Calculated properties

Within DD-RSH-CAM, Pt_Ge in Ge4SSe3 (P-1, No. 2) (ordered alloy, Wyckoff position 2i with 1 S and 2 Se neighbors at an average distance of 2.53 Å) is found to have a distance from the Pt atom to its nearest neighbour, Se (charge -2) of 2.47 Å and a displacement of the Pt atom from the lattice site (charge -2) of 0.97 Å.